Simulation summary

Calculations on Sc2SrS4 (Cmcm, orthorhombic) with r²SCAN+rVV10 yield a net moment of 0.0 μB per atom.

With r²SCAN+rVV10, we obtain for Ga2SrTe4 (P4/nbm, tetragonal) a net moment of 0.0 μB per atom.

Calculations on Hf4BaN6 (P2/m, monoclinic) with r2SCAN yield a net moment of 0.0 μB per atom.

Calculations on CuVMoO8Te (P21/c, monoclinic) with r2SCAN yield a net moment of 0.0 μB per atom.

Calculations on CsSiTe2 (P1, triclinic) with r2SCAN yield a net moment of 0.0 μB per atom.

With r2SCAN, we obtain for Zr22Y15N40 (R-3m, rhombohedral) a net moment of 0.0 μB per atom.

Calculations on Ti4Fe3Hg2 (I4/mmm) with r2SCAN (remark: the magnetic order is undecided) yield a net moment of 0.0 μB per atom.

With r2SCAN, we obtain for In4Hg2Pd5 (I4/mmm, tetragonal) a net moment of 0.0 μB per atom.

With r²SCAN+rVV10, we obtain for Mo2NbRbSe6 (P-62m, hexagonal) a net moment of 0.0 μB per atom.

Calculations on InBe8Mg7S16 (P2, monoclinic) with r²SCANh yield a net moment of 0.0 μB per atom.

With r2SCAN, we obtain for Ga6Sr5O14 (Cmc21, orthorhombic) a net moment of 0.0 μB per atom.

With r2SCAN, we obtain for Mg5GdSr5LiO12 (P21, monoclinic) (remark: the magnetic order is undecided) a net moment of 0.3 μB per atom.

Calculations on CdBeSi2As4 (I-4, tetragonal) with r²SCAN+rVV10 yield a net moment of 0.0 μB per atom.

With r2SCAN, we obtain for Pt9Sc8Ca2 (I4/mmm, tetragonal) a net moment of 0.0 μB per atom.

Calculations on Al6PtPd2 (P3m1, trigonal) with r2SCAN yield a net moment of 0.0 μB per atom.

Calculations on Nb6YKCl18 (R3, rhombohedral) with r²SCAN+rVV10 yield a net moment of 0.0 μB per atom.

With r²SCAN+rVV10, we obtain for Pd6CsTe2 (P4/mmm, tetragonal) a net moment of 0.0 μB per atom.

Calculations on ZnMg3O4 (Pmn21, orthorhombic) with HSE06 yield a net moment of 0.0 μB per atom.

Calculations on La3NaO5 (R-3m, rhombohedral) with r2SCAN yield a net moment of 0.0 μB per atom.

With r2SCAN, we obtain for OsRu2Zr3B3 (P2/m, monoclinic) a net moment of 0.0 μB per atom.

With r²SCAN+rVV10, we obtain for Be3TeSe2 (I-4m2, tetragonal) a net moment of 0.0 μB per atom.

Calculations on CoCu2Sr2O2S2 (I4/mmm, tetragonal) with r2SCAN yield a net moment of 0.0 μB per atom.

Calculations on CaRa2H2O2 (I4/mmm, tetragonal) with HSE06 yield a net moment of 0.0 μB per atom.

With r2SCAN, we obtain for V7O8 (I-42m, tetragonal) a net moment of 0.0 μB per atom.